DFT results

Task: estimate the DFT-PBEsol result for the (1 0 0) face of TiSiGe in Fdd2, no. 43 (slab thickness = 6.1 Å).
Answer: average nearest-neighbor distance 2.509 Å, separation of the film's two opposite outermost atomic planes 5.109 Å and shortest interatomic distance 2.464 Å

Q: What does DFT-PBE give for a (001) thin film of NiPtCo (~13 Å thick ({0001} of the parent hexagonal lattice), outermost Pt replaced by Pd)?
A: The average nearest-neighbor distance is 2.518 Å, the geometric thickness (center to center of the outermost atoms) is 10.64 Å and the first-neighbor distance from a substitutional site to the film's host atoms is 2.591 Å.

Task: estimate the DFT-PBEsol result for the (1 0 0) face of AlGa4P5 in I-4m2, no. 119 (slab thickness = 5.8 Å).
Answer: average nearest-neighbor distance 2.337 Å, separation of the film's two opposite outermost atomic planes 4.285 Å and shortest interatomic distance 2.318 Å

Q: What does DFT-PBEsol give for the (1 1 0) face of Sc3Y2N5 in I4/mmm, no. 139 (slab thickness = 4.7 Å)?
A: The average nearest-neighbor distance is 2.162 Å, the separation of the film's two opposite outermost atomic planes is 2.379 Å and the shortest interatomic distance is 2.074 Å.

Task: estimate the DFT-PBE result for the (11-20) face of CaGeSi in R3m, no. 160 (slab thickness = 9.8 Å).
Answer: average nearest-neighbor distance 2.619 Å, separation of the film's two opposite outermost atomic planes 8.256 Å and shortest interatomic distance 2.397 Å

Q: What does PBE+D3(BJ) give for a 2D form of NbOBrI in C2, no. 5 (number of layers: 1)?
A: The average nearest-neighbor distance is 2.287 Å, the geometric thickness (center to center of the outermost atoms) is 4.595 Å, the lattice parameter a is 3.887 Å and the b lattice parameter is 7.174 Å.

Q: What does DFT (LDA) give for the (1 0 0) face of BiBaO2Cl in Cmcm, no. 63 (slab thickness = 8.7 Å)?
A: The average nearest-neighbor distance is 2.395 Å, the separation of the film's two opposite outermost atomic planes is 8.547 Å and the shortest interatomic distance is 2.063 Å.

Q: What does DFT-PBEsol give for the (100) surface of GeSiO4 in Pmn21 (5.6 Å film)?
A: The average nearest-neighbor distance is 1.725 Å, the separation of the film's two opposite outermost atomic planes is 5.941 Å and the shortest interatomic distance is 1.680 Å.

Task: estimate the PBE+D3(BJ) result for a 2D form of InSbTe3 in R3m, no. 160 (2 ML).
Answer: average nearest-neighbor distance 2.980 Å, geometric thickness (center to center of the outermost atoms) 16.93 Å and average layer spacing d_avg 9.816 Å

Q: What does DFT-PBEsol give for the (0 1 0) face of Zr6CN5 in Cmmm, no. 65 (slab thickness = 13.7 Å)?
A: The average nearest-neighbor distance is 2.235 Å, the separation of the film's two opposite outermost atomic planes is 11.50 Å and the shortest interatomic distance is 2.128 Å.

Task: estimate the DFT-r2SCAN result for the (1 0 0) face of In3As2Sb in I-4m2, no. 119 (slab thickness = 8.8 Å).
Answer: average nearest-neighbor distance 2.666 Å, separation of the film's two opposite outermost atomic planes 7.306 Å and shortest interatomic distance 2.611 Å

Q: What does DFT-r2SCAN give for the (001) surface of MgHf2O5 in Cmcm (10.4 Å film)?
A: The average nearest-neighbor distance is 1.954 Å, the separation of the film's two opposite outermost atomic planes is 9.300 Å and the shortest interatomic distance is 1.831 Å.

Task: estimate the DFT-PBE result for the (1 1 0) face of AuNi2Ir in Pmmm, no. 47 (slab thickness = 4.3 Å).
Answer: average nearest-neighbor distance 2.547 Å, separation of the film's two opposite outermost atomic planes 2.466 Å and shortest interatomic distance 2.501 Å

Task: estimate the DFT-PBE result for the (11-20) surface of AgCuAl2 in R3m (8.6 Å film).
Answer: average nearest-neighbor distance 2.583 Å, separation of the film's two opposite outermost atomic planes 7.195 Å and shortest interatomic distance 2.421 Å

Q: What does DFT-PBEsol give for the (1 1 0) face of TlCsClI in P4mm, no. 99 (slab thickness = 17.1 Å)?
A: The average nearest-neighbor distance is 3.134 Å, the separation of the film's two opposite outermost atomic planes is 13.69 Å and the shortest interatomic distance is 2.838 Å.

Task: estimate the DFT-PBEsol result for the (1 1 0) face of Al2CoIr in Fm-3m, no. 225 (slab thickness = 8.3 Å).
Answer: average nearest-neighbor distance 2.480 Å, separation of the film's two opposite outermost atomic planes 6.395 Å and shortest interatomic distance 2.430 Å

Q: What does DFT-PBEsol give for the (100) surface of ε-Ag3Sn in Pmmn (9.6 Å film)?
A: The average nearest-neighbor distance is 2.903 Å, the separation of the film's two opposite outermost atomic planes is 7.298 Å and the shortest interatomic distance is 2.884 Å.

Task: estimate the PBE+D3(BJ) result for a 2D form of tetragonal FeTe in P4/nmm, no. 129 (3 ML).
Answer: average nearest-neighbor distance 2.553 Å, geometric thickness (center to center of the outermost atoms) 16.42 Å and average layer spacing d_avg 6.368 Å

Q: What does DFT-PBE give for the (1 0 0) face of MoTaN in P4/nmm, no. 129 (slab thickness = 7.7 Å)?
A: The average nearest-neighbor distance is 2.116 Å, the separation of the film's two opposite outermost atomic planes is 6.183 Å and the shortest interatomic distance is 1.996 Å.

Q: What does DFT-PBE give for the (11-20) face of AlGaN2 in P3m1, no. 156 (slab thickness = 7.9 Å)?
A: The average nearest-neighbor distance is 1.875 Å, the separation of the film's two opposite outermost atomic planes is 6.510 Å and the shortest interatomic distance is 1.784 Å.

Task: estimate the DFT-PBEsol result for the (110) surface of MnPd2Li in Fm-3m (8.5 Å film).
Answer: average nearest-neighbor distance 2.571 Å, separation of the film's two opposite outermost atomic planes 7.108 Å and shortest interatomic distance 2.521 Å

Task: estimate the DFT-PBEsol result for the (100) surface of Mn2CuSn in Ama2 (8.6 Å film).
Answer: average nearest-neighbor distance 2.557 Å, separation of the film's two opposite outermost atomic planes 6.907 Å and shortest interatomic distance 2.448 Å

Task: estimate the DFT-PBEsol result for the (010) surface of ZrRuP in Pnma (5.8 Å film).
Answer: average nearest-neighbor distance 2.451 Å, separation of the film's two opposite outermost atomic planes 3.913 Å and shortest interatomic distance 2.256 Å

Q: What does DFT-PBEsol give for the (11-20) face of FeZnTe2 in P-3m1, no. 164 (slab thickness = 8.3 Å) (remark: doubtful)?
A: The average nearest-neighbor distance is 2.519 Å, the separation of the film's two opposite outermost atomic planes is 6.653 Å and the shortest interatomic distance is 2.457 Å.